DFT results

## Fe2PdPt (I-4m2)
DFT-HSE06 results
remark: doubtful: this method may have relaxed the cell to another structure than the given one
magnetic moment: 1.85 Bohr magnetons per atom

## vanadium-gallium (Pm-3n, no. 223), on the lattice of Nb3Ga
DFT-r2SCAN results
magnetic moment: 0.59 Bohr magnetons per atom